First-principles data

With r2SCAN+rVV10, we obtain for the (110) surface of MgRuCoSi (F-43m) (8.2 Å film) a DOS within ~0.2 eV of EF of 0.735 states/eV per atom. With r2SCAN-L, we obtain for a neutral Ag vacancy (site 2 of 2) in AgSAsO (P21) (32-atom cell, from the pure elements) (remark: doubtful: it includes the strain energy of another functional's geometry) a defect formation enthalpy ΔHf of 0.78 eV. With r2SCAN, we obtain for Cu2La (I41/amd) a DOS within ~0.2 eV of EF of 0.622 states/eV per atom. Calculations on the neutral Ge self-interstitial in Mg4BaGe3 (P4/mmm) (32-atom cell, from the pure elements) with optB88-vdW (remark: doubtful: it includes the strain energy of another functional's geometry) yield a defect formation enthalpy ΔHf of 1.24 eV. Calculations on a (110)-oriented surface of Heusler AlNi2Ta (8.4 Å film) with r2SCAN+rVV10 yield a γ_surf of 2.48 J m-2. With LDA, we obtain for a Si substitutional on Ge in Ag3Ca4Ge (R-3m) (1 in 4) a DOS within ~0.4 eV of EF of 0.428 states/eV per atom. Calculations on a neutral Sr monovacancy in SrGeSe3 (C2/m) (30-atom cell) with MGGAC yield a net spin magnetization integrated over the cell of 1.989 Bohr magnetons and a max. atomic spin moment ms of 0.216 Bohr magnetons. With PBEsol, we obtain for a Zn substitutional on Bi in pyroxene-type GaBiO3 (1 in 8) (remark: doubtful: the moment doesn't fit the electron count, so bands are partly filled on this k-mesh) a calculated largest gap near EF of 2.135 eV and a calculated energy separation between the highest filled and lowest empty states of 0.000 eV.